Calculated properties

r2SCAN run on orthorhombic Rh₄La₃Ge₄ (space group Immm, no. 71) finished: density = 8.24 g/cm³, energy above competing phases = -17 meV/atom, cohesive energy = 5.45 eV/atom, states at Fermi level = 0.48 per eV per atom; vs observed: density 8.32 g/cm³ (U3Ni4Si4 type)
PBE run on tetragonal potassium hexachlorohafnate(IV) (space group P4/mnc, no. 128) finished: density = 2.84 g/cm³, energy above competing phases = -77 meV/atom, cohesive energy = 3.86 eV/atom
r²SCAN+rVV10 run on triclinic WICl (space group P1, no. 1), no spin finished: density = 6.97 g/cm³, cohesive energy = 4.28 eV/atom
r2SCAN run on rhombohedral PbK₈ (space group R3̄, no. 148) finished: density = 1.48 g/cm³, energy above competing phases = 30 meV/atom, cohesive energy = 1.12 eV/atom, states at Fermi level = 0.56 per eV per atom
r²SCAN+rVV10 run on tetragonal Th₂Te (space group P4/nmm, no. 129) finished: density = 10.78 g/cm³, cohesive energy = 5.74 eV/atom, states at Fermi level = 1.209 per eV per atom
r2SCAN run on KOsO3 (space group R-3) finished: density = 6.21 g/cm³, energy above competing phases = 74 meV/atom, cohesive energy = 4.90 eV/atom
r2SCAN run on indium(III) nitride finished: density = 6.86 g/cm³, cohesive energy = 3.69 eV/atom; vs observed: density 6.81 g/cm³ (298 K), cohesive energy 3.86 eV per atom (heats of formation)
r²SCAN+U run on monoclinic CoCa₂O₄ (space group P2₁/c, no. 14) finished: density = 4.05 g/cm³, energy above competing phases = 78 meV/atom